First-principles data

We ran r²SCAN+rVV10//rev-vdW-DF2 on the reaction Zr(CH2)* → Zr* + CH2* on Si-terminated ZrSi2(021) (axes c < a < b) (remark: this method puts whole depositions too far uphill) and found that its reaction energy with each species adsorbed separately is -0.05 eV.